Cs2KInBr2Cl2 [P2/m, monoclinic] by r2SCAN => mean distance from Br to its 6 nearest neighbours 3.418 Å, mean distance from Cl to its 6 nearest neighbours 3.416 Å
K4InI4Br [Cm, monoclinic] by r2SCAN => mean distance from Br to its 6 nearest neighbours 3.407 Å, mean distance from I to its 6 nearest neighbours 3.518 Å
Na2In3Br2Cl3 [Cm] by r2SCAN => mean distance from Br to its 6 nearest neighbours 3.120 Å, mean distance from Cl to its 6 nearest neighbours 3.110 Å
Cs4AuIBrCl [P2/m, monoclinic] by r2SCAN => mean distance from Br to its 6 nearest neighbours 3.674 Å, mean distance from I to its 6 nearest neighbours 3.819 Å
TlIn4IBr4 [Imm2, orthorhombic] by PBEsol => mean distance from Br to its 6 nearest neighbours 3.268 Å
Rb6Cl2IBr3 [C2, monoclinic] by r2SCAN => mean distance from Br to its 6 nearest neighbours 3.463 Å, mean distance from I to its 6 nearest neighbours 3.584 Å
RbIBr [C2/m, monoclinic] by r2SCAN => mean distance from Br to its 6 nearest neighbours 3.415 Å